Simulation summary

The (110) facet of Sc3RuAg2 intermetallic (No. 123) (6.9 Å thin film) was studied in r2SCAN, where its mean nearest-neighbour distance equals 2.784 Å, its geometric slab thickness excluding atomic radii equals 4.627 Å and its shortest nearest-neighbor distance equals 2.609 Å.

Within r2SCAN-L, Ta3Se4 (P63/m) (remark: doubtful: it includes the strain energy of another functional's geometry) is found to have an enthalpy of formation of -0.8 eV atom⁻¹.

The (100) surface of Ni2AuZn (Pmmn) (10.6 Å film) was studied in r2SCAN, where its E_vac − EF equals 5.0 eV.

Within PBEsol, the (10-10) facet of hafnium gallium antimonide Hf6GaSb2 (No. 189) (13.0 Å thin film) is found to have a N(E) within ~0.2 eV of EF of 0.913 states/eV per atom.

Within r2SCAN, a bromine-on-selenium substitution (Br_{Se}) (site 3 of 5) in Cd7ZnSe5Te3 (No. 156) (1/15 substitution) is found to have an energy of substitution of 0.7 eV.

Within TM, La6RhZn2 intermetallic (No. 189) is found to have a N(E) within ~0.4 eV of EF of 1.279 states/eV per atom.

Na substituting for Ta (3-fold site) in Ta4AlC3 (P63/mmc) (3.12% Na) was studied in r2SCAN, where its N(E) within ~0.4 eV of EF equals 0.256 states/eV per atom.

Within PET-OMat-S (machine-learned potential), a neutral nickel vacancy (V_{Ni}) in ScNi4Au intermetallic (No. 216) (24-atom cell, μi = μi(pure element)) is found to have a formation enthalpy of 1.3 eV.

the platinum telluride Pt3Te2 (No. 155) was studied in PET-MAD-S 1.6 (machine-learned potential), where its elastic stiffness coefficient c44 equals 19.36 GPa, its Poisson's ratio νH in the Hill approximation equals 0.376, its aggregate compressional wave velocity VP equals 3.471 km s⁻¹, its polycrystalline transverse sound velocity equals 1.545 km s⁻¹ and its θD^el equals 187.4 K.

The (001) facet of potassium sodium zinc oxide KNaZnO2 (No. 15) (6.7 Å thin film) was studied in HSE12, where its theoretical band gap Eg equals 3.4 eV.

A lanthanum-on-yttrium substitution (La_{Y}) in yttrium iron silicide YFeSi (No. 129) (1/8 substitution) was studied in vdW-DF-C09, where its N(E) within ~0.4 eV of EF equals 0.869 states/eV per atom.

Within HISS, the (110) facet of Y2IrIn intermetallic (No. 123) (12.1 Å thin film) is found to have an E_vac − EF of 3.6 eV.

Within PBEsol, the iridium indium bismuth oxide IrIn2BiO8 (No. 65) (remark: not the ground state) is found to have a N(E) within ~0.4 eV of EF of 0.282 states/eV per atom, a spin polarisation near the Fermi level of 11.42 %, a Voigt–Reuss–Hill shear modulus of 63.54 GPa, a polycrystalline Young's modulus (Hill) of 168.4 GPa, a maximum local spin moment of 0.661 Bohr magnetons and a Poisson's ratio νH in the Hill approximation of 0.325.

Within r2SCAN+SOC, a neutral Ta vacancy (site 2 of 5) in HfTa7C8 (P2/m) (32-atom cell, from the pure elements) (remark: doubtful: it includes the strain energy of another functional's geometry) is found to have a formation enthalpy of 4.0 eV.

Within r2SCAN, a mercury-on-gallium substitution (Hg_{Ga}) in MnGa4 intermetallic (No. 166) (1/24 substitution) is found to have a N(E) within ~0.4 eV of EF of 0.232 states/eV per atom, a total spin moment per cell of 0.000 Bohr magnetons and a maximum local spin moment of 1.780 Bohr magnetons.

the titanium chromium oxide TiCr2O6 (No. 162) was studied in PBEsol, where its atomic volume equals 9 A^3/atom.

Neutral boron on the sulfur site (B_{S}) (site 1 of 3) in Ag2SbBS4 (No. 31) (supercell size: 32 atoms) was studied in PBEsol, where its total spin moment per cell equals 0.924 Bohr magnetons and its maximum local spin moment equals 0.103 Bohr magnetons.

Within r2SCAN+rVV10, a neutral cobalt vacancy (V_{Co}) (site 1 of 4) in TiTaIr2Co4 intermetallic (No. 25) (supercell size: 32 atoms) is found to have a N(E) within ~0.4 eV of EF of 0.921 states/eV per atom.

A neutral antimony vacancy (V_{Sb}) in GaB4P4Sb (No. 82) (supercell size: 40 atoms) was studied in AM05 (remark: doubtful: the moment doesn't fit the electron count, so bands are partly filled on this k-mesh), where its total spin moment per cell equals 0.526 Bohr magnetons and its maximum local spin moment equals 0.039 Bohr magnetons.

Within PET-OMAD-S (machine-learned potential), Mo substituting for V (site 2 of 2) in ZrV2 (P63/mmc) (1 in 24) is found to have an energy of substitution of -0.4 eV.

Within HSE06, the (110) surface of FeCo2Pt5Ni2 (P4/mmm) (7.6 Å film) (remark: doubtful: the cells may be in different spin or electronic states, so their differences needn't come from the stated change) is found to have a N(E) within ~0.2 eV of EF of 0.344 states/eV per atom, a spin polarisation near the Fermi level of -33.07 % and a maximum local spin moment of 3.529 Bohr magnetons.

Within MACE-MPA-0 (machine-learned potential), Cd substituting for Ca (18-fold site) in Ca3Pt4Zn7 (P-1) (1 in 6) is found to have an energy of substitution of 1.6 eV.

Within rMS-RPBEl, a bismuth-on-antimony substitution (Bi_{Sb}) (9-fold site) in Ti2SiSb3 (No. 115) (1/12 substitution) (remark: doubtful: it includes the strain energy of another functional's geometry) is found to have an energy of substitution of 0.5 eV.

Within PBEsol, the (110) GaAlNAs surface (No. 17) (3.6 Å thin film) is found to have a theoretical band gap Eg of 2.2 eV.

Within HSE06, the barium palladium platinum sulfide Ba2PdPtS12 (No. 2) is found to have an atomic volume of 30 A^3/atom.

Within r2SCAN+rVV10, neutral rhenium on the tantalum site (Re_{Ta}) (site 2 of 2) in tantalum rhenium selenide Ta3ReSe8 (No. 44) (supercell size: 24 atoms) (remark: doubtful: the average over energy may be far from the value at the Fermi level itself, and can even change the other way) is found to have a N(E) within ~0.4 eV of EF of 0.146 states/eV per atom.

Within HSE12s, a free-standing 2D crystal of Ga2SeS (No. 6) (1 monolayer) is found to have an electron affinity of 3.5 eV.

Within LDA, an arsenic-on-oxygen substitution (As_{O}) (4-fold site) in zinc vanadium oxide Zn3V2O8 (No. 64) (1/16 substitution) (remark: doubtful: it includes the strain energy of another functional's geometry) is found to have an energy of substitution of 6.2 eV.

Within HSE06, Ru substituting for Zr in orthorhombic CaZrO3 (Pnma) (1 in 8) is found to have an energy of substitution of 7.7 eV.

Within GAM, the (101) facet of Ti4TaRu5 intermetallic (No. 123) (12.0 Å thin film) (remark: doubtful) is found to have a N(E) within ~0.2 eV of EF of 0.634 states/eV per atom.

Within BLYP, a manganese-on-cobalt substitution (Mn_{Co}) (site 3 of 3) in Co5CuAl6 intermetallic (No. 65) (Mn doping level: 10%) is found to have a N(E) within ~0.4 eV of EF of 0.548 states/eV per atom and a maximum local spin moment of 0.009 Bohr magnetons.

Within SevenNet-0+D3(BJ) (machine-learned potential), BaMgAg2V2O8 (P-3) is found to have a bulk modulus B0 of 82 GPa.